Simulation summary

According to optB88-vdW//rev-vdW-DF2, the splitting of surface-bound (CH3)2NNH2 into surface-bound CH3N(CH2)NH2 and H on the ruthenium (0001) surface already carrying 1.9 cyclopentadienyl ligands per square nanometer (simulation cell of 1.59 nm² in the surface plane) (remark: the same calculation in rev-vdW-DF2 missed its lab check on clean surfaces' barriers; the clean surface's cell may differ in width) has a coverage-induced shift of the transition-state energy from its clean-surface value, both relative to the gas phase of 0.59 eV.